Simulation summary

NiAl15Sn8O32 (P1) was studied in hybrid DFT (HSE06), where its theoretical band gap equals 1.87 eV. Na5InS4 (P21/m) was studied in DD-r²SCANH with spin-orbit coupling, where its theoretical band gap equals 4.14 eV. InSb3Se6 (P21/m) was studied in HSE06+D3, where its theoretical band gap equals 0.63 eV. Within DFT (r2SCAN), T′-La2CuO4 (I4/mmm) is found to have a theoretical band gap of 0.23 eV.